Computed values

WC gives monoclinic InGa$_{3}$N$_{2}$As$_{2}$ in #6 (biaxial ε$_{∥}$ = +0.75%, (001) plane) a volume of 18.0 Å3/atom. DFT-PBEsol gives tetragonal Ga2Pd2Ce in P4/nmm ((110)-plane biaxial strain: +1.5%, cell clamped out of plane) a magnetization M of 0.15 μB/atom.